DFT-PBEsol gives Al5AsSb4 (space group I-4m2) a B0 of 57 GPa.

PET-MAD-S 1.6 (machine-learned potential) gives BaAuIn3 (space group I4mm) a B0 of 52 GPa.

DFT (r2SCAN) gives Ta2AgPd3 (space group Pm) a B0 of 205 GPa.

DFT-PBEsol predicts that RbHCl₂ (space group I4/mcm) has a B0 of 14 GPa.

PET-OMAD-S (machine-learned potential) gives titanium iridium rhodium antimonide (Ti₄Ir₃RhSb₄) (space group P4̄3m) a B0 of 154 GPa.

DFT-PBEsol predicts that intermetallic PtRhAl₂ (space group I4/mmm) has a B0 of 209 GPa.

PET-OMat-S (machine-learned potential) predicts that Cs2KRbPt2C4 (space group Cm) has a B0 of 36 GPa.

DFT-PBEsol predicts that intermetallic Ti₂Au₃ (space group P4/nmm) has a B0 of 171 GPa.

PET-OMAD-S (machine-learned potential) predicts that Ca₂AlGeP (space group P2₁/m) has a B0 of 50 GPa.

MACE-MPA-0 (machine-learned potential) gives TiVMoCu (space group F-43m) a B0 of 156 GPa.

MACE-MPA-0 (machine-learned potential) predicts that W5Pt (space group Cmmm) has a B0 of 271 GPa.

PET-OMAD-S (machine-learned potential) gives titanium iridium bismuth antimonide (Ti₂Ir₂BiSb) (space group P4̄m2) a B0 of 158 GPa.

DFT-PBEsol gives intermetallic ScMnPt₂ (space group I4/mmm) a B0 of 171 GPa.

PET-OMat-S (machine-learned potential) gives indium gallium aluminum antimonide (In₂Ga₂AlSb₅) (space group R3m) a B0 of 42 GPa.

PET-OMAD-S (machine-learned potential) predicts that cesium gallium telluride (CsGaTe₂) (space group P1̄) (remark: doubtful) has a B0 of 11 GPa.

DFT (LDA) predicts that Cs3Ag2Br (space group P4/mmm) has a B0 of 16 GPa.